Computed values

HfO$_{2}$ in No. 29, La$_{\mathrm{Hf}}$–Si$_{\mathrm{Hf}}$, charge 0, spin 1/2, about C1 symmetry, nucleus: La with 8 O at 2.32 to 2.90 Å, part of the defect, 4.54 Å from the atom with the most spin; PBEsol on HSE06 geometries (remark: a lower, rearranged state exists; the electron may be partly the host's own); local spin population from Voronoi analysis 0.009 electrons